Simulation summary

Formula  Space group  Method  Result
CsK3As2O5  Cm, No. 8  DFT (r2SCAN)  calculated least direct gap 3.60 eV
zinc scandium vanadium oxide (ZnScVO4)  C2/m, No. 12  r2SCAN+U  field gradient Vzz (Zn) -1.12 ×10²¹ V/m²; field gradient's asymmetry (Zn) 0.07; quadrupole coupling size (Zn) 3.29 MHz; highest NQR line (Zn) 0.986 MHz; field gradient Vzz (V) -7.40 ×10²¹ V/m²; field gradient's asymmetry (V) 0.65